crystal  case  method  remark  final-state energy E_FS measured from the neutral passivated site and gas-phase H2 at infinite separation [eV]
Si DB backed by three C atoms near the 4H-SiC(11-20)/SiO2 interface  0.8 Å into the 4H-SiC from interface 1, total charge 0, reaction: Si-H + H′2 → Si-H′ + HH′  HISS  one path at one site in one model; an end point may not be fully relaxed; the products have a lower arrangement; the same calculation in HSE06 missed its lab check  0.17